Calculated properties

- Ti2W2C3 in C2/m, (001) surface, 15.4 Å film: SOGGA theoretical electronic band gap 0.00 eV
- PdCu8 in I4/mmm: r²SCAN near-Fermi-level density of states (DOS, window half-width ≈ 0.2 eV) 0.285 states/eV per atom
- Hf6O in R-3, Zr substituting for Hf, 1 in 24: N12 (remark: doubtful: it includes the strain energy of another functional's geometry) substitution energy E_sub 0.02 eV
- TiRhCo4 in F-43m, cubic, neutral vacant rhodium site, 24-atom cell, from the pure elements: optPBE-vdW (remark: doubtful) ΔEf 2.59 eV
- Pd8Ag in I4/mmm, tetragonal: PBEsol+DMFT long-time d-shell moment in the paramagnet (maximum over sites) 0.121 μ_B, max. instantaneous d moment 0.719 μ_B, quasi-particle mass in units of the bare band mass 1.256
- TiSn3S2Se6, sheet: AM05 E_vac − E_VBM 5.97 eV
- FeBi2F8 in C2/m, monoclinic, (010) surface plane, 7.3 Å film: r²SCAN E_surf 0.42 J/m^2
- MgIr8 in I4/mmm, tetragonal: GGA-PBEsol lowest zone-center optical phonon frequency (negative if imaginary) 106.7 cm^-1
- CuInSiTe4 in I-4, tetragonal, substitutional lead on the indium site, 1 in 5: MACE-MPA-0 (machine-learned potential) substitution energy E_sub 0.75 eV
- IrPd3Al4 in R3, rhombohedral, substitutional gallium on the aluminum site (next to 6 Al, 2 Ir and 5 Pd), 1 in 16: r²SCAN substitution energy E_sub 0.66 eV
- Ta3V2CN4 in P-6m2, hexagonal, substitutional titanium on the tantalum site (site 1 of 2), 1 in 12: r2SCAN+D3(BJ) near-Fermi-level density of states (DOS, window half-width ≈ 0.4 eV) 0.436 states/eV per atom
- pyrite-type platinum dinitride, substitutional sodium on the platinum site, 1 in 8: r2SCAN-L (remark: doubtful: the moment doesn't fit the electron count, so bands are partly filled on this k-mesh) cell spin magnetic moment 0.652 μ_B, largest local spin magnetic moment μ_spin 0.046 μ_B